First-principles data

spinel-type lithium orthomolybdate was studied in MGGAC, where its electron effective mass equals 2.39 m_e. Within LDA, FeNb2S6 (Cm, No. 8) is found to have an electron effective mass of 0.49 m_e. W3Se3S2Te (Cm) (+6.75% shear strain between [100] and [010]) was studied in LDA, where its electron effective mass equals 0.58 m_e. CaPdSe2O6 (C2/c, No. 15) was studied in r2SCAN (remark: doubtful), where its electron effective mass equals 3.96 m_e. Al6BAs7 (R3m, No. 160) (+1.5% biaxial strain in the (0001) plane) was studied in PBEsol (remark: doubtful: the gap is so narrow that the bands may be inverted), where its electron effective mass equals 0.08 m_e. Within PBEsol, lead metaantimonate (PbSb2O6) (P-31m, No. 162) is found to have an electron effective mass of 0.40 m_e. Within HSE06, brannerite-type zinc metavanadate (+1% uniaxial strain along [001]) is found to have an electron effective mass of 1.62 m_e. Within PBEsol, AgAuSnO2 (C2/c, No. 15) is found to have an electron effective mass of 0.41 m_e.